Simulation summary

WPt3 [Pmmn]; r2SCAN; mean atomic volume 15.2 A^3/atom